compound	symmetry	theory	proportion of the positive part of the thermal expansion coefficient α at room temperature cancelled by phonons with Grüneisen parameter γ < 0, from the r2SCAN functional [%]	orientationally averaged coefficient of linear thermal expansion α_L at room temperature from fully quasiharmonic r²SCAN calculations [×10⁻⁶ K⁻¹]
tantalum nitride (Ta4N5)	I4/m	r2SCAN	0.00	5.7